Mg₃WRh₄ in #139, (100)-oriented surface, 4.3 Å slab by DFT-HSE06 -> calculated band gap 0.00 eV
stannite-type Cu₂ZnSiTe₄, Sn_Cu, 1/8 substitution by DFT-HSE06 -> calculated HOMO-LUMO gap 0.000 eV
Ga2Al3P3Sb2 in Imm2 by PET-OMat-S (machine-learned potential) -> lowest q = 0 optical phonon frequency ν_opt (minus sign if imaginary) 60.57 cm^-1
CuInTe₂ in #122, Lu_In, 1/8 substitution by DFT-PBEsol (remark: doubtful) -> substitution energy -1.35 eV
MoPt₂Ge₃ in #26, Vac_Ge⁰ (next to 2 Ge, 1 Mo and 5 Pt), 24 atoms per supercell, pure elements as reference by SevenNet-0 (machine-learned potential) (remark: doubtful: it relaxed to a cell whose proportions differ from the given one's by over 8%) -> E_form 1.21 eV
orthorhombic Cu2GeSe3 in Imm2, Bi substituting for Cu, 1 in 10 by DFT-r2SCAN -> a-axis lattice constant 4.203 Å, lattice parameter b 11.77 Å, c-axis length 5.452 Å, mean dopant-site bond length (CN = 4) 2.853 Å, atomic volume change ΔΩ/Ω_0 4.201 %
RuPtNi₂Al₂ in #99, (110)-oriented surface, 7.9 Å slab by r²SCAN+rVV10 -> density of states within about 0.2 eV of the Fermi energy 0.710 states/eV per atom
Rb2NiBi2 in Cmcm by mBEEF -> maximum atom-resolved spin moment 0.091 μ_B
HgZn2S3 in R3m by DFT-r2SCAN -> formation enthalpy -0.71 eV atom⁻¹
Co₂PtNi₂ in #166 by DFT-r2SCAN -> density of states within about 0.2 eV of the Fermi energy 1.038 states/eV per atom, near-E_F spin polarization -73.41 %, maximum atom-resolved spin moment 2.044 μ_B
RuCoNiAl in #119, Vac_Co⁰, 32 atoms per supercell, pure elements as reference by DFT-r2SCAN -> E_form 1.14 eV
cubic SnO₂ in #205, Mn_Sn, 1/16 substitution by DFT-r2SCAN -> total magnetic moment per cell 3 μ_B, maximum atom-resolved spin moment 2.758 μ_B
Nb2W2Mo in Fmm2 by DFT-PBEsol (remark: without LO-TO splitting) -> top zone-centre optical mode 243 cm^-1
Ga₆PAs₅ in #6, Te_As (site 3 of 5), 1/10 substitution by DFT-r2SCAN -> calculated largest gap near E_F 0.893 eV, calculated HOMO-LUMO gap 0.000 eV
W₄Rh₅Zn in #123, (110)-oriented surface, 7.8 Å slab by DFT-r2SCAN -> vacuum work function 4.72 eV
NaInGe₂O₆ pyroxene, P_O (2-fold site), 1/24 substitution by r²SCAN0 -> calculated largest gap near E_F 3.598 eV, calculated HOMO-LUMO gap 3.598 eV, total magnetic moment per cell 1 μ_B, maximum atom-resolved spin moment 0.453 μ_B
V₄WIr₅ in #123, (110)-oriented surface, 7.7 Å slab by HISS (remark: doubtful: it includes the strain energy of another functional's geometry) -> specific surface energy 3.61 J/m2
ordered In₀.₃₇₅Ga₀.₆₂₅Se₀.₅S₀.₅ in #1, Oᵢ⁰, 32-atom simulation cell by r²SCAN+D3(BJ) -> calculated largest gap near E_F 1.413 eV, calculated HOMO-LUMO gap 1.413 eV
TiMo2CrN4 in Cm, C substituting for N (next to 3 Cr and 3 Ti), 1 in 16 by PBEsol+DMFT (remark: doubtful: the cells may differ in a second way, such as a distortion that only some of them made, so their differences needn't come from the stated change) -> maximum PM-phase persistent d-shell moment 1.107 μ_B, largest instantaneous d-shell magnetic moment 2.128 μ_B
V₅MoSi₂ in #115, Ti_V (site 1 of 2), 1/20 substitution by DFT-PBEsol -> density of states within about 0.4 eV of the Fermi energy 1.089 states/eV per atom
Mn2TiS4 in C2/m, (010) surface, 8.2 Å film by DFT-PBEsol -> net spin moment 0.99 μB/atom
Fe₄Pt₄Ni in #139 by DFT-PBEsol -> bulk modulus B 223 GPa
SiN in #58 by DD-PBE0 -> calculated band gap 2.92 eV
U2RuC2 in I4/mmm, (001) surface, 12.3 Å film by DFT (LDA) -> density of states within about 0.2 eV of the Fermi energy 1.620 states/eV per atom, maximum atom-resolved spin moment 0.599 μ_B